GaInSc3N5 (Cm) by LDA (VWN) (remark: doubtful: it includes the strain energy of another functional's geometry) → mixing enthalpy with respect to C2/m Sc3In2N5 and C2/m Sc3Ga2N5 9.187 meV per atom